r2SCAN+rVV10 run on amorphous Al2O3 with 7.2 OH per nm², reaction MoF6 → MoF5* + F* at a full inhibitor layer of (dimethylamino)trimethylsilane (bound by SiMe3(NMe2) + H* → SiC3H9* + C2H7N; 2.7 per nm²), 1.11 nm² cell (remark: not checked against measurements; one patch of a glass that a learned potential made; the slab has a lower form) finished: shift of the transition-state energy by the inhibitor (inhibited less uninhibited surface, each at its best site) = 2.65 eV
optB88-vdW//r2SCAN+rVV10 run on clean Mo(110) surface, reaction MoF6 → MoF5* + F* at a full inhibitor layer of 3-hexyne (bound by hexyne → C6H9* + ½ H2; 3.3 per nm²), supercell area of 1.54 nm² (remark: not checked against measurements; the top may be a constrained point on the way into the layer) finished: shift of the transition-state energy by the inhibitor (inhibited less uninhibited surface, each at its best site) = 2.23 eV
r2SCAN+rVV10 run on amorphous HfO2 with 6.7 F per nm², reaction MoO2Cl2 → MoO2Cl* + Cl* at a full inhibitor layer of butanethiol (bound by BuSH + F* → C4H9S* + HF; 4.2 per nm²), less one molecule per cell,, 1.19 nm² cell (remark: not checked against measurements; an unconfirmed saddle; one patch of a glass that a learned potential made; the slab has a lower form) finished: shift of the transition-state energy by the inhibitor (inhibited less uninhibited surface, each at its best site) = 0.85 eV
optB88-vdW//r2SCAN+rVV10 run on amorphous RuO2 film on Ru(0001) bearing 3.8 OH/nm² (model of the native oxide on Ru), reaction Ru(EtCp)2 → C14H17Ru* + H* (by C-H scission; Ru(EtCp)2 = bis(ethylcyclopentadienyl)ruthenium) at a full inhibitor layer of (dimethylamino)trimethylsilane (bound by SiMe3(NMe2) + H* → SiC3H9* + C2H7N; 2.5 per nm²), supercell area of 1.57 nm² (remark: not checked against measurements; from a constrained structure, not a true saddle; its electronic state is in doubt; one patch of a glass that a learned potential made) finished: shift of the transition-state energy by the inhibitor (inhibited less uninhibited surface, each at its best site) = 2.45 eV
r2SCAN+rVV10 run on a-MoO3 with 4.1 OH/nm² (Mo native oxide model), reaction Ru(tmm)(CO)3 → Ru(tmm)(CO)2* + CO (Ru(tmm)(CO)3 = tricarbonyl(trimethylenemethane)ruthenium) at a full inhibitor layer of (dimethylamino)trimethylsilane (bound by SiMe3(NMe2) + H* → SiC3H9* + C2H7N; 2.7 per nm²), less one molecule per cell,, supercell area of 1.46 nm² (remark: not checked against measurements; from a constrained structure, not a true saddle; one patch of a glass that a learned potential made) finished: shift of the transition-state energy by the inhibitor (inhibited less uninhibited surface, each at its best site) = 0.26 eV